First-principles data

[HISS] O_C defect near the polar-face SiO2/4H-SiC interface, SiO2 on C-face 4H-SiC(000-1), interface 2, 3.6 Å deep in the 4H-SiC, site with 4 Si neighbours (remark: one site in one model; a metastable level in HSE06; the same calculation in HSE06 missed its lab check): defect level (+2/+1) above EV of 4H-SiC = 1.93 eV, defect level (+1/0) above EV of 4H-SiC = 1.62 eV